Simulation summary

CuLuO₂ (R3̄m)
functional: HSE12s
theoretical minimum vertical band gap: 4.334 eV